Computed values

annealed fcc Cu(111) surface with 7.9 randomly deposited O atoms per nm², averaged over 2 independent structures, in-plane cell area 89 Å²
functional: LAK + Boltzmann transport
remark: the same calculation in r2SCAN missed its lab check
non-specularity 1 − p of electron scattering (0 if specular): 0.752
Δρ·d per surface, thick-film limit: 8.83 μΩ cm nm

hcp Ru(10-10) with a flat, clean surface, cut with its top layer 0.78 Å above the next, primitive surface cell
functional: PBEsol + Boltzmann transport
remark: the same calculation in r2SCAN missed its lab check
non-specularity 1 − p of electron scattering (0 if specular): 0.436
(ρ_film − ρ_0)·t/2 for a thick film with two identical surfaces, averaged over current directions: 2.95 μΩ cm nm
surface-scattering contribution to the resistivity–thickness product per surface, thick-film limit, current along [1-210]: 3.21 μΩ cm nm
surface-scattering contribution to the resistivity–thickness product per surface, thick-film limit, current along [0001]: 2.70 μΩ cm nm
non-specularity 1 − p of electron scattering, unrelaxed geometry (0 if specular): 0.373
slope of film resistivity versus inverse thickness per surface, thick-film limit, if surface scattering were fully diffuse: 6.78 μΩ cm nm

Si-terminated fluorite-structure NiSi2(111) with 8.0 × 10¹⁴ C atoms/cm², randomly deposited and then annealed, averaged over 2 configurations, as-cleaved spacing of 0.78 Å between the top layer and the next (Ni) layer, 151 Å² surface cell
functional: PBEsol + Boltzmann transport
remark: the same calculation in r2SCAN missed its lab check on pure metals
non-specularity 1 − p of electron scattering (0 if specular): 0.762
Δρ·d per surface, thick-film limit: 21.59 μΩ cm nm

Al-terminated C15 Al2La(100) with a flat, clean surface, smallest surface unit cell
functional: LAK + Boltzmann transport
remark: the same calculation in r2SCAN missed its lab check on pure metals
non-specularity 1 − p of electron scattering (0 if specular): 0.400
(ρ_film − ρ_0)·t/2 for a thick film with two identical surfaces, averaged over current directions: 12.68 μΩ cm nm
thick-film resistivity increase times thickness per surface for current along the lower-resistivity of two perpendicular in-plane axes: 12.26 μΩ cm nm
product of film thickness and surface-induced resistivity increase per surface (thick film, current along the more resistive of two orthogonal in-plane directions): 13.10 μΩ cm nm
non-specularity 1 − p of electron scattering, unrelaxed geometry (0 if specular): 0.339
slope of film resistivity versus inverse thickness per surface, thick-film limit, if surface scattering were fully diffuse: 31.70 μΩ cm nm

D022 Al3Ta(112) with a flat, clean surface, smallest surface unit cell
functional: LAK + Boltzmann transport
remark: the same calculation in r2SCAN missed its lab check on pure metals
non-specularity 1 − p of electron scattering (0 if specular): 0.650
(ρ_film − ρ_0)·t/2 for a thick film with two identical surfaces, averaged over current directions: 68.86 μΩ cm nm
surface-scattering contribution to the resistivity–thickness product per surface, thick-film limit, current along [11-1]: 87.54 μΩ cm nm
surface-scattering contribution to the resistivity–thickness product per surface, thick-film limit, current along [1-10]: 50.25 μΩ cm nm
non-specularity 1 − p of electron scattering, unrelaxed geometry (0 if specular): 0.647
slope of film resistivity versus inverse thickness per surface, thick-film limit, if surface scattering were fully diffuse: 105.99 μΩ cm nm

fcc Ir(100) surface with one Ta adatom per surface cell, slab cell with in-plane area A = 118 Å^2
functional: LAK + Boltzmann transport
remark: the same calculation in r2SCAN missed its lab check
non-specularity 1 − p of electron scattering (0 if specular): 0.447
Δρ·d per surface, thick-film limit: 3.35 μΩ cm nm
σ_diff per defect: 21.4 Å²
Δ(ρd) at 1 defect/nm², relative to the clean surface: 1.60 μΩ cm nm

Al-terminated θ-CuAl2(100) under a thin melt-quenched SiO2 layer, 39 added atoms per nm², averaged over 2 structures, slab cut so its surface layer lies 1.09 Å above the subsurface (Al) layer, lateral cell area 115 Å²
functional: PBEsol + Boltzmann transport
remark: the same calculation in r2SCAN missed its lab check on pure metals; a learned potential made the layer; the bare face reconstructs in this cell
non-specularity 1 − p of electron scattering (0 if specular): 0.816
(ρ_film − ρ_0)·t/2 for a thick film with two identical surfaces, averaged over current directions: 11.54 μΩ cm nm
surface-scattering contribution to the resistivity–thickness product per surface, thick-film limit, current along [001]: 10.12 μΩ cm nm
surface-scattering contribution to the resistivity–thickness product per surface, thick-film limit, current along [010]: 12.95 μΩ cm nm

D022 Al3Hf(112) with one adsorbed N atom per cell, slab cell with in-plane area A = 116 Å^2
functional: PBEsol+SOC + Boltzmann transport
remark: the same calculation in r2SCAN missed its lab check on pure metals
non-specularity 1 − p of electron scattering (0 if specular): 0.900
(ρ_film − ρ_0)·t/2 for a thick film with two identical surfaces, averaged over current directions: 24.06 μΩ cm nm
surface-scattering contribution to the resistivity–thickness product per surface, thick-film limit, current along [11-1]: 29.95 μΩ cm nm
surface-scattering contribution to the resistivity–thickness product per surface, thick-film limit, current along [1-10]: 18.16 μΩ cm nm
σ_diff per defect: 21.1 Å²
Δ(ρd) at 1 defect/nm², relative to the clean surface: 5.63 μΩ cm nm